MnFe5Ge3 (P-31m), Mo substituting for Mn (8-fold site), 1 in 4 by GAM (remark: doubtful: it includes the strain energy of another functional's geometry) -> substitution energy -0.2 eV